Within rev-vdW-DF2, Rh(CO)2* → Rh(CO)* + CO* on the Al/Rh-terminated RhAl(110) surface with 11.9 preadsorbed Al atoms/nm² (surface cell area 1.01 nm²) (remark: the barrier may be too high, as the path starts above the reactants' lowest state) is found to have a transition-state Rh–C bond length for the bond being broken of 2.49 Å, an absolute value of the transition-state imaginary frequency, frozen slab of 93 cm⁻¹, a Q_ads^TS (Bader, net) of -2.90 e and a ZPE correction to the forward barrier of -0.06 eV.